{"compound": "1L WS2 on a Cu(110) electrode", "method": "r²SCAN+rVV10", "work of adhesion W_adh for rigid separation [J m⁻²]": 0.946, "vertical distance between the monolayer and the surface [Å]": 2.22, "contact work function [eV]": 4.48, "change in E_vac after adding the 2D layer [eV]": -0.0609}